Calculated properties

compound & symmetry & system & theory & remark & net magnetic moment μ [μ_B/atom] \\
\hline
monoclinic CuF₂ & - & - & PBE+D3 & not the ground state & 0.33 \\
MnFe6Pt & Cmmm & at 1.5 GPa & DFT-PBE & - & 2.14 \\